Calculated properties

r²SCAN gives an O atom (bonded to 1 In, 1 Ga and 1 Zn at 1.81 to 2.04 Å) in amorphous InGaZnO4 of low density (5.24 g/cm³) (defect-free, quenched sample 7) (remark: such values missed their lab check; a learned potential made the glass) a ¹⁷O quadrupolar coupling constant C_Q of 5.72 MHz and an asymmetry parameter η of the electric field gradient tensor of 0.19.
transition-state theory with Eckart tunneling on ωB97M-V//ωB97X-D3(BJ) gives the gas-phase oxidative addition Ir(MeCp) + NH3 → IrH(MeCp)(NH2) (remark: this method missed its lab check on rates; in ωB97M-V at 300 °C it's limited by collisions, so only an upper bound; needs a change of spin, so may be far slower; overstated, as the saddle lies below the reactants; may be far slower at low pressure; strong spin-orbit coupling is left out) a log_10 P_r (reaction probability per collision, triplet path, HPL, 100 °C) of 0.0, a log_10 P_r (reaction probability per collision, triplet path, HPL, 200 °C) of 0.0, a log_10 P_r (reaction probability per collision, triplet path, HPL, 300 °C) of 0.0 and a log_10 P_r (reaction probability per collision, triplet path, HPL, 400 °C) of -0.1.